Computed values

* AgMnInTe3 [I-42d]: DFT-r2SCAN largest atomic magnetic moment 4.36 μB, μ0M 0.00 T, ferromagnetic stabilization energy relative to the lowest competing magnetic order -49 meV per magnetic atom
* CaNiRuB2 [Fdd2]: DFT-r2SCAN incompressibility 149 GPa